DFT results

Q: What does DFT (PBE) give for the rhombohedral C(10-11) surface in R-3, rhombohedral (hydrogen-terminated film, 7.1 Å thick)?
A: The calculated smallest direct gap is 4.889 eV.
When bulk C (diamond, Fd-3m) is measured, the smallest direct gap is 7.3 eV (298 K).

Task: estimate the revPBE+D3(BJ) result for a neutral Sn-on-Si antisite in SnSiGe2 in P-4m2 (32-atom cell, from the pure elements) (remark: doubtful: it includes the strain energy of another functional's geometry).
Answer: formation energy 0.02 eV

Task: estimate the DFT (PBEsol) result for orthorhombic Ge$_3$Si$_4$ in Imm2, orthorhombic.
Answer: lattice constant a 3.917 Å, lattice constant b 3.920 Å and lattice constant c 38.76 Å

Task: estimate the DFT (PBE) result for a substitutional selenium impurity at the phosphorus site (next to 2 Al and 2 Ga) in monoclinic GaAl$_3$N$_2$P$_2$ in Pm, monoclinic (1/8 substitution).
Answer: lattice constant a 5.732 Å, lattice constant b 3.503 Å, lattice constant c 6.128 Å, mean distance from the doped site to its 4 nearest neighbours 2.482 Å and change in volume per atom 1.118 %

Task: estimate the DFT (PBEsol) result for tetragonal ZnTi$_4$As$_4$Se in I4/mmm, tetragonal.
Answer: volume 19.4 Å³ per atom

Task: estimate the PET-OMAD-S (machine-learned potential) result for the hexagonal MoB$_2$(10-10) surface in P6$_3$/mmc, hexagonal (7.6-Å-thick slab).
Answer: surface energy 3.11 J/m²

Task: estimate the WC result for a freestanding sheet of Ga$_8$Te$_3$SeS$_4$ (remark: doubtful).
Answer: electron affinity 3.81 eV

Task: estimate the DFT (PBE) result for the monoclinic TiGeSi(001) surface in C2/c, monoclinic (6.5-Å-thick slab).
Answer: work function 3.94 eV

Q: What does PW91 give for a (110) film of AlN (about 11 Å thick, with B for the outermost Al)?
A: The electron affinity is 5.25 eV.

Task: estimate the DFT (r2SCAN) result for a neutral F vacancy in a sheet of SrBiTe2F (20-atom cell) (remark: doubtful: the moment doesn't fit the electron count, so bands are partly filled on this k-mesh).
Answer: net spin moment of the cell 0.778 μB and largest spin moment on one atom 0.080 μB

Q: What does MACE-MPA-0 (machine-learned potential) give for trigonal TiGe$_3$O$_8$ in P3m1, trigonal?
A: The volume is 22.2 Å³ per atom.

Task: estimate the SevenNet-0 (machine-learned potential) result for trigonal PtNiAl$_3$ in P3m1, trigonal.
Answer: volume 15.1 Å³ per atom